{"compound": "K2PtCl4", "space_group": "P4/mmm", "observed": "formation enthalpy -1054.4 kJ/mol (298 K)", "method": "r2SCAN", "formation energy [eV/atom]": -1.58}
{"compound": "BaAl2TeSe6", "space_group": "P1", "method": "PBE", "formation energy [eV/atom]": -0.82}
{"compound": "tetragonal KBa2AgO4", "space_group": "No. 123", "method": "r2SCAN+rVV10", "formation energy [eV/atom]": -1.87}
{"compound": "monoclinic CsLiHf2S5", "space_group": "No. 8", "method": "r2SCAN+rVV10", "formation energy [eV/atom]": -1.76}
{"compound": "α-CdSO4", "space_group": "No. 31", "observed": "formation enthalpy -935 kJ/mol, or -1.615 eV/atom (298 K)", "method": "rev-vdW-DF2", "formation energy [eV/atom]": -1.43}
{"compound": "trigonal KNa2Li(SO4)2", "space_group": "No. 147", "method": "r2SCAN", "formation energy [eV/atom]": -2.00}
{"compound": "RbLu2F7", "space_group": "Cmmm", "method": "r2SCAN", "formation energy [eV/atom]": -4.10}
{"compound": "trigonal V4Be2C5", "space_group": "No. 164", "method": "r2SCAN", "formation energy [eV/atom]": -0.45}